Computed values

## bare InAs(111)B surface in its (2×2) phase, reaction H2S(g) → SH* + H* (dissociative adsorption) at two atoms of one trimer (bare As and bare As), periodic surface cell, 1.92 nm²
transition-state theory on r²SCAN+rVV10 results
remark: this method missed its lab check on barriers
log10 of the reaction rate per free site in s⁻¹ from the gas at 1 Torr and 400 °C: -7.6
log10 of the reaction rate per free site in s⁻¹ from the gas at 1 Torr and 550 °C: -5.6
log10 of the reaction rate per free site in s⁻¹ from the gas at 1 Torr and 700 °C: -4.3
log k (base 10, s⁻¹) referenced to the adsorbed state, T = 400 °C: 0.1

## otherwise H-terminated Si(110), reaction SnH4(g) → SnH3* + H* (dissociative adsorption) at two bonded surface atoms (bare Si and bare Si), periodic surface cell, 1.25 nm²
transition-state theory on HSE06-D3(BJ)//r²SCAN+rVV10 with a CCSD(T) cluster correction results
remark: r2SCAN+rVV10 missed its lab check on barriers
log10 of the reaction rate per free site in s⁻¹ from the gas at 1 Torr and 600 °C: 4.3
log10 of the reaction rate per free site in s⁻¹ from the gas at 1 Torr and 800 °C: 4.0
log10 of the reaction rate per free site in s⁻¹ from the gas at 1 Torr and 1000 °C: 3.8
log k (base 10, s⁻¹) referenced to the adsorbed state, T = 400 °C: 11.2
log k (base 10, s⁻¹) referenced to the adsorbed state, T = 600 °C: 11.4
log k (base 10, s⁻¹) referenced to the adsorbed state, T = 800 °C: 11.5

## α-cristobalite SiO2(101) with 4.9 Q3 silanols (single Si-OH) per nm², reaction O-Hf(NEt2)3* + H2S → O-Hf(NEt2)2(SH)* + HNEt2 (co-reactant's ligand exchange; following O-H* + Hf(NEt2)4 → O-Hf(NEt2)3* + HNEt2; the grafted Hf is bonded to one O and one OH of the surface), periodic surface cell, 1.63 nm²
transition-state theory on rev-vdW-DF2//r²SCAN+rVV10 results
remark: r2SCAN+rVV10 missed its lab check on barriers; a higher saddle may lie on the way; a lower path may exist
log10 of the reaction rate per free site in s⁻¹ from the gas at 1 Torr and 100 °C: -3.0
log10 of the reaction rate per free site in s⁻¹ from the gas at 1 Torr and 200 °C: -1.8
log10 of the reaction rate per free site in s⁻¹ from the gas at 1 Torr and 300 °C: -0.9
log10 of the reaction rate per free site in s⁻¹ from the gas at 1 Torr and 400 °C: -0.3
log k (base 10, s⁻¹) referenced to the adsorbed state, T = 100 °C: 2.1
log k (base 10, s⁻¹) referenced to the adsorbed state, T = 200 °C: 4.4

## otherwise H-covered Si(001) with a (2×1) reconstruction, reaction PH3(g) → PH2* + H* (dissociative adsorption) at the two atoms of one dimer (bare Ge and bare Ge), periodic surface cell, 2.36 nm²
transition-state theory on rev-vdW-DF2//r²SCAN+rVV10 results
remark: r2SCAN+rVV10 missed its lab check on barriers
log10 of the reaction rate per free site in s⁻¹ from the gas at 1 Torr and 400 °C: 2.5
log10 of the reaction rate per free site in s⁻¹ from the gas at 1 Torr and 600 °C: 2.5
log10 of the reaction rate per free site in s⁻¹ from the gas at 1 Torr and 800 °C: 2.6
log10 of the reaction rate per free site in s⁻¹ from the gas at 1 Torr and 1000 °C: 2.6
log k (base 10, s⁻¹) referenced to the adsorbed state, T = 400 °C: 6.9
log k (base 10, s⁻¹) referenced to the adsorbed state, T = 600 °C: 8.2

## clean Ge(001)-(2×1) under −1.5% biaxial strain, reaction AsH3(g) → AsH2* + H* (dissociative adsorption) at the two atoms of one dimer (bare Ge and bare Ge), periodic surface cell, 2.48 nm²
transition-state theory on HSE06-D3(BJ)//r²SCAN+rVV10 results
remark: r2SCAN+rVV10 missed its lab check on barriers
log10 of the reaction rate per free site in s⁻¹ from the gas at 1 Torr and 300 °C: 3.4
log10 of the reaction rate per free site in s⁻¹ from the gas at 1 Torr and 400 °C: 3.2
log10 of the reaction rate per free site in s⁻¹ from the gas at 1 Torr and 500 °C: 3.1
log k (base 10, s⁻¹) referenced to the adsorbed state, T = 300 °C: 5.7
log k (base 10, s⁻¹) referenced to the adsorbed state, T = 400 °C: 6.7
log k (base 10, s⁻¹) referenced to the adsorbed state, T = 500 °C: 7.4

## (0001) face of 4H-SiC with one hydrogen atom bonded to every surface silicon atom, etch step (*C)3SiH + H2O(g) → (*C)3Si(OH) + H2(g) (H2O replacing H), supercell cross-section 0.98 nm²
transition-state theory on rev-vdW-DF2//r²SCAN+rVV10 results
remark: r2SCAN+rVV10 missed its lab check on barriers; on the hexagonally stacked one of this polytype's two terraces
log10 of the reaction rate per free site in s⁻¹ from the gas phase at 1 Torr and 25 °C: -22.3
log10 of the reaction rate per free site in s⁻¹ from the gas phase at 1 Torr and 250 °C: -11.8
log10 of the reaction rate per free site in s⁻¹ from the gas phase at 1 Torr and 600 °C: -6.1
decadic logarithm of the barrier-crossing rate constant in s⁻¹ from the adsorbed state at 25 °C: -16.2